DFT results

[hybrid DFT (HSE06)] InS, sheet, +2.4% biaxial strain in its plane: electron affinity = 4.3 eV
[DFT (PBEsol)] wurtzite gallium(III) nitride (P6_3mc), under biaxial strain of -0.5% in the (0001) plane: lowest zone-center optical phonon frequency (negative if imaginary) = 136.7 cm-1, ⟨ε∞⟩ = 5.811, directionally averaged long-wavelength refractive index = 2.410 [expt.: unstrained GaN (P63mc): electronic permittivity = 5.35; unstrained GaN (wurtzite, P63mc): refractive index = 2.33 (visible range)]